With vdW-DF-cx, we obtain for the Al3PAs2(11-20) surface (P3m1) (4.0 Å film) an electron affinity χ of 3.59 eV.
Calculations on α-quartz SiO2 (P3221) with r2SCAN yield a calculated maximum gap around the Fermi energy of 6.386 eV and a calculated energy gap between occupied and unoccupied states of 6.386 eV. Measurements on SiO2 (P3221) find a band gap of 9.0 eV (quartz, approximate).